{"compound": "ordered Ta0.8Nb0.2C", "space_group": "P-3m1, #164", "method": "r²SCAN", "energy of formation [eV/atom]": -0.68}
{"compound": "Sr2Pb3O8", "space_group": "C2/m", "method": "r²SCAN", "energy of formation [eV/atom]": -1.72}
{"compound": "Cs3C8", "space_group": "P-6m2, #187", "method": "r2SCAN+rVV10", "energy of formation [eV/atom]": -0.05}
{"compound": "GdHfTaO6", "space_group": "P2_1/c, #14", "method": "r²SCAN", "energy of formation [eV/atom]": -3.57}
{"compound": "LiBi4S7", "space_group": "P-3m1, #164", "method": "r2SCAN+rVV10", "energy of formation [eV/atom]": -0.48}
{"compound": "L21 Cu2HfAl", "method": "r²SCAN", "energy of formation [eV/atom]": -0.36}
{"compound": "Pd5S", "space_group": "I4/m, #87", "method": "r²SCAN", "energy of formation [eV/atom]": -0.12}
{"compound": "chalcopyrite-type CuPN2", "method": "r²SCAN", "energy of formation [eV/atom]": -0.27}
{"compound": "TiGe6NbMoF24", "space_group": "C2/c, #15", "method": "r2SCAN+U+rVV10", "energy of formation [eV/atom]": -2.67}
{"compound": "Zr5In2C3H2", "space_group": "P3m1", "method": "GGA-PBEsol", "energy of formation [eV/atom]": -0.79}
{"compound": "NaZr5N7", "space_group": "Cmcm", "method": "r²SCAN", "energy of formation [eV/atom]": -1.63}
{"compound": "NiTi9O15", "space_group": "P-1, #2", "method": "r²SCAN", "energy of formation [eV/atom]": -3.02}
{"compound": "Mn2Co2GeSi", "space_group": "P21/m", "method": "r²SCAN", "energy of formation [eV/atom]": -0.34}
{"compound": "Zr2Cu2As3", "space_group": "P6_3/mmc, #194", "method": "r²SCAN", "energy of formation [eV/atom]": -0.78}
{"compound": "Si9O17Te", "space_group": "P21", "method": "r²SCAN", "energy of formation [eV/atom]": -2.83}
{"compound": "NiSiP", "space_group": "P2_1/c, #14", "system": "no spin", "method": "r²SCAN", "energy of formation [eV/atom]": -0.33}
{"compound": "Rb4Hf2B7N7F12", "space_group": "P-3, #147", "method": "r²SCAN", "energy of formation [eV/atom]": -2.66}
{"compound": "Tl3AsO4", "space_group": "Pmn2_1, #31", "method": "HSE", "energy of formation [eV/atom]": -1.03}
{"compound": "ThMgSbN", "space_group": "R-3m, #166", "method": "r²SCAN", "energy of formation [eV/atom]": -1.22}
{"compound": "CsHf15N18", "space_group": "P-62m, #189", "method": "r2SCAN+rVV10", "energy of formation [eV/atom]": -1.87}
{"compound": "Mg2Ti3Pt21Cu2", "space_group": "R-3m, #166", "method": "r²SCAN", "energy of formation [eV/atom]": -0.63}
{"compound": "Y27Ge53", "space_group": "C2, #5", "method": "DFT-LDA", "energy of formation [eV/atom]": -0.70}
{"compound": "Dy3Ni6Al2", "space_group": "Im-3m, #229", "method": "r²SCAN", "energy of formation [eV/atom]": -0.56}
{"compound": "Ca4GeSeS4", "space_group": "P21/m", "method": "r2SCAN+rVV10", "energy of formation [eV/atom]": -2.01}